With DFT (PBEsol), we obtain for Rb₄PdPtC₄ (C2/m) (strained +1.5% in shear between [010] and [100]) (remark: doubtful) a reciprocal of the direction-averaged inverse hole effective mass of 0.531 m_e.
Calculations on SnZnS₂ (P6̄m2) (pressurized to 1 GPa) with rev-vdW-DF2 (remark: doubtful: the gap is so narrow that the bands may be inverted) yield a reciprocal of the direction-averaged inverse hole effective mass of 1.108 m_e.
With DFT-LDA, we obtain for AgNO2 (Imm2) a reciprocal of the direction-averaged inverse hole effective mass of 1.294 m_e.
Calculations on Sc2InAlN4 (Cm) with r2SCAN+D3(BJ) yield a reciprocal of the direction-averaged inverse hole effective mass of 0.528 m_e.
Calculations on trigonal potassium fluorogermanate (+1.5% axial strain along [0001] at fixed cross-section) with DFT (PBEsol) (remark: doubtful) yield a reciprocal of the direction-averaged inverse hole effective mass of 6.684 m_e.
With mBJ, we obtain for ScAlO3 (P63/mmc) a reciprocal of the direction-averaged inverse hole effective mass of 1.281 m_e.
Calculations on Pb₂HfSnO₆ (Pmm2) with DFT (r2SCAN) yield a reciprocal of the direction-averaged inverse hole effective mass of 0.677 m_e.
With DFT (PBE), we obtain for KScZr₂O₆ (Amm2) a reciprocal of the direction-averaged inverse hole effective mass of 1.880 m_e.
Calculations on Ba₂SrSi₆N₂O₁₂ (P3) with DFT (PBE) yield a reciprocal of the direction-averaged inverse hole effective mass of 2.023 m_e.
With DFT (PBEsol), we obtain for Be₄TeO₇ (F4̄3m) ((111) biaxial strain, ε = -0.5%) (remark: doubtful) a reciprocal of the direction-averaged inverse hole effective mass of 1.444 m_e.
With DFT (PBEsol), we obtain for La₂ScAlO₆ (I4/m) (biaxially strained by +1.6% in the (001) plane, cell otherwise fixed) a reciprocal of the direction-averaged inverse hole effective mass of 1.062 m_e, an E_strain of 6.742 meV/atom and a mean in-plane normal stress in the tension-positive convention of 5.843 GPa.
Calculations on Zr₃HfO₈ (P4/mmm) (pressurized to 3 GPa) with DFT (r2SCAN) yield a reciprocal of the direction-averaged inverse hole effective mass of 0.718 m_e.